Calculated properties

Crystal	Case	Theory	Remark	Result
amorphous SiO2 with 4.1 OH per nm²	etch step (*O)2SiF2 + H2O(g) → (*O)SiF2(OH) + *OH (H2O breaking the Si-O back bond), at a site where one Si atom starts bonded to F at 1.58, F at 1.58, O at 1.59, O at 1.61 Å, 1.45 nm² cell	ωB97M-V//r2SCAN+rVV10 with a CCSD(T) cluster correction	r2SCAN+rVV10 missed its lab check on barriers; one patch of a glass that a learned potential made; one site of one small amorphous model; the reference surface relaxed to a lower form; the surface is metastable, as it has a lower form	barrier height measured from the adsorbed state 1.18 eV; saddle-point energy relative to the separated reactants 0.86 eV; reverse activation energy 1.02 eV; overall activation energy, taken as the largest climb from any state to a later one 1.18 eV
SiCl2F(a) → SiClF(a) + Cl(a) on the Si-terminated (111) face of TiSi2, Strukturbericht C54	-	harmonic transition-state theory on optB88-vdW//rev-vdW-DF2	the same calculation in rev-vdW-DF2 missed its lab check on barriers; the saddle has no imaginary mode on a rigid slab	decadic logarithm of the forward rate coefficient in s⁻¹ at 200 °C 10.1; decadic logarithm of the forward rate coefficient in s⁻¹ at 300 °C 10.5; decadic logarithm of the forward rate coefficient in s⁻¹ at 400 °C 10.9; lg(k_rev/s⁻¹) at 300 °C, site-normalised, unit coverages 11.9
fcc Cu(111)/B/fcc Cu(111) junction with 7.5 B atoms per nm²	written bottom/top, close-packed rows ∥, the two leads aligned with each other	r2SCAN	an idealized interface	net Bader charge per unit area of the B -1.8 e/nm²
alpha-aluminium oxide	P_Al, charge -1, spin 1/2, about C3 symmetry, nucleus: Al with 6 O at 1.85 to 1.99 Å, 4.62 Å from the atom with the most spin, mean of 3 alike	DD-PBE0 on HSE06 geometries	-	quadrupole coupling constant CQ(²⁷Al) 2.52 MHz; integrated spin magnetization in the atom's Voronoi volume 0.001 electrons
aqueous cleavage of the Si-N bond of Si(NH2)2F-NHSiH3 (a cluster model of silicon nitride) by water (helped by NH4⁺)	associative pathway, 3 additional explicit waters, etchant concentration 1 mol/L	LC-ωPBE-D3(BJ)/SMD//B3LYP-D4	this method missed its lab check	relative free energy ΔG of the adduct intermediate Int6 at 25 °C with the separated reactants taken as zero -49.5 kJ/mol; Gibbs energy of the seventh transition state relative to the separated reactants (Si-N breaks, 25 °C) -26.8 kJ/mol; Gibbs free energy of the product complex relative to the separated reactants at 25 °C -69.3 kJ/mol
gaseous SnCl3(NEtMe)⁺	doublet, cation of: trichloro(ethylmethylamido)tin	ωB97X-D3(BJ)	the ion is at best metastable	zero-point vibrational energy 3.099 eV
SiH3 adsorbed on Si-terminated TaSi2(10-12)	-	rev-vdW-DF2	-	total net Bader charge summed over the adsorbate atoms -0.19 e; ΔΦ upon adsorption (1 adsorbate per 1.53 nm²) -0.16 eV; maximum harmonic vibrational wavenumber of the adsorbate 2159 1/cm
2×1-reconstructed (100) face of germanium with each row consisting of identically oriented OH–Ge–Ge–H dimers	band of the torsion of CH3 bonded to N (mixed with the skeletal bend at Hf bonded to three N and O; 2 modes per cell) at the reacting site after the step O-H* + Hf(NMe2)4 → O-Hf(NMe2)3* + HNMe2, simulation cell of 1.3 nm²	PBEsol	not checked against measurements; the product may have lower forms; rough, from few k-points	per-cell infrared absorption intensity summed over x and y in the surface plane 42 km/mol